Simulation summary

rhombohedral perovskite LaAlO3, interstitial molybdenum atom (Mo_i) / DD-RSH-CAM (remark: the guest may have taken a host atom's site) / distance from the Mo atom to its nearest neighbour, O (charge +6) 1.78 Å / distance from the Mo atom to its nearest neighbour, O (charge +5) 1.87 Å / distance from the Mo atom to its nearest neighbour, O (charge +4) 1.94 Å
bixbyite In2O3, molybdenum–gallium defect pair (Mo_In–Ga_In), charge +1, spin 1, on the In site with 6 O at a mean 2.18 Å and the In site with 6 O at a mean 2.19 Å, about C1 symmetry, nucleus: In with 6 O at 2.12 to 2.25 Å, 3.32 Å from the atom with the most spin / DD-PBE0 on HSE06 geometries / quadrupole coupling eQVzz/h of ¹¹⁵In 132 MHz / net spin on the atom (in its Voronoi cell) 0.009 electrons
MgZnO2 in Pmc21, K on Zn's site, an ordered alloy / HSE06 hybrid DFT (remark: a further charge may be stable; not checked against measurements) / highest stable charge 1 e / lowest stable charge -1 e
aqueous cleavage of the Si-H bond of Si-H on the dimer of a nine-atom cage cut from Si(100) and capped with H (a cluster model of silicon) by F⁻, 3 additional explicit water molecules, 1 M etchant, associative mechanism / PBE0-D3(BJ)/SMD//B3LYP-D4 (remark: this method missed its lab check) / Gibbs energy of the reactant complex relative to the separated reactants (25 °C) 35.3 kJ/mol / Gibbs energy of the first transition state relative to the separated reactants (Si-F forms, 25 °C) 75.7 kJ/mol / Gibbs energy of the intermediate relative to the separated reactants (adduct, 25 °C) 57.8 kJ/mol / Gibbs energy of the second transition state relative to the separated reactants (Si-H breaks and H transfer, 25 °C) 130.6 kJ/mol
the aqueous cleavage of the Si-Si bond of Si(SiH3)3-SiH3 (a cluster model of silicon) by HF with H3O⁺, 3 further explicit waters, etchant at 1 mol/L, its parts already together, direct path with no adduct / r²SCAN-D4/SMD//B3LYP-D4 (remark: this method missed its lab check) / Gibbs energy of the reactant complex relative to the separated reactants (25 °C) 33.2 kJ/mol / Gibbs energy of the transition state relative to the separated reactants (Si-F forms, Si-Si breaks and 3 H transfers, 25 °C) 176.4 kJ/mol / Gibbs energy of the product complex relative to the separated reactants (25 °C) -9.6 kJ/mol
zinc adatom on zirconium (0001) / RPBE (remark: the same calculation in r2SCAN+rVV10 missed its lab check on metal adatoms; the program warned about an electronic state; the slab's magnetism may be an artefact) / adsorption energy from the free atom (negative if bound) -1.137 eV
amorphous In-Ga-Zn-O (In:Ga:Zn = 1:2:1), Zn atom (neighbours O at 1.98, 2.01, 2.06, 2.08 and 2.16 Å; nearest metal Zn at 2.99 Å), non-defective cell, melt-quench realization 5 / r²SCAN ΔSCF (remark: not checked against measurements; a learned potential made the glass) / core-level Zn 2p binding-energy shift (relative to its element's mean in the defect-free film) -0.43 eV
wurtzite-phase AlN in which 12.5% of the cations are replaced by magnesium and 12.5% by hafnium, with every second basal cation layer left undoped, unstressed, Al36Mg6Hf6N48 simulation cell, collective (uniform) polarization switching through a layered hexagonal intermediate structure / DFT-LDA (remark: not checked against measurements) / switching barrier 110.7 meV per formula unit / energy of the reversed state relative to the start, with the dopants left in place -0.1 meV per formula unit / spontaneous polarization (half the charge switched along c) 124.6 μC/cm²
bare Mo(110) surface, surface Mo atom (bonded to 10 Mo, and to 3 C of the adsorbate; level with the adsorbate-free surface's top heavy atom) beside intact adsorbed RuCp2, 0.89 nm⁻² coverage / RPBE ΔSCF on r²SCAN+rVV10 geometries (remark: its lab check passed, but had no case like this; partly dissociated, with a bond stretched by over 18%) / core-level Mo 3d5/2 binding energy (from the Fermi level, calibrated to one measured line) 227.69 eV / core-level Mo 3d5/2 binding-energy shift (relative to the substrate's own line) -0.20 eV
unsupported 6-cation-layer (111) slab cleaved from ferroelectric o-Hf0.5Zr0.5O2 (Pca21), P ∥ c, Hf/Zr layer-ordered, 1×2 supercell, passivated by 2 OH⁻ on the +P face and 2 H⁺ on the −P face, 2 Y_Hf + 1 V_O per 91 Å², dopants in the top cation layer of the +P face / one-shot HSE06 on r²SCAN+rVV10 orbitals and geometries (remark: not checked against measurements; includes a lasting rearrangement of the host; sensitive to the arrangement of H; the k-mesh can miss a band edge) / ionisation energy (polarization's positive face) 7.44 eV / ionisation energy (polarization's negative face) 7.03 eV / electron affinity (polarization's positive face) 1.82 eV / electron affinity (polarization's negative face) 1.41 eV / calculated band gap (counting any surface states) 5.6 eV
NiCl2(10-14), ligand transfer Cl* + Hdmae → dmae* + HCl (dmae = 2-dimethylaminoethoxide), which hands dmae to a top Ni atom (originally bonded to 5 Cl), 1.44 nm² cell / r²SCAN+rVV10 (remark: this method missed its lab check on barriers; a higher saddle may lie on the way; a lower path may exist; the barrier may be largely the molecule's release from another site) / activation barrier (from the adsorbed state) 1.72 eV / transition-state energy (relative to the separated reactants) 0.13 eV / reverse barrier (from the adsorbed products) 0.85 eV
clean NiSi(010) surface (indexed in Pnma with b as the shortest axis), N atom (bonded to C and W, and to Si of the surface) of intact adsorbed W(NtBu)2(NMe2)2, 0.44 nm⁻² coverage / r²SCAN+rVV10 (remark: the thin slab distorts; the surface is metastable, as it has a lower form; partly dissociated, with a bond stretched by over 18%) / bond length N-C 1.52 Å / bond length N-W 1.99 Å / bond length N-Si (to the surface) 1.79 Å / height above the adsorbate-free surface's top heavy atom 2.0 Å